Simulation summary

Crystal; Case; Functional; Remark; (+4/0) charge transition level above the VBM of monoclinic HfO₂ [eV]
an O vacancy with added 2 H near the interface of monoclinic HfO2(001) on amorphous SiO2; 6.2 Å into the amorphous SiO2 from interface 1; TASK; "one site in one model; the passivant doesn't stay bonded at the defect; includes a wider rearrangement of the stack; an unsure charge correction; the same calculation in HSE06 missed its lab check"; 2.36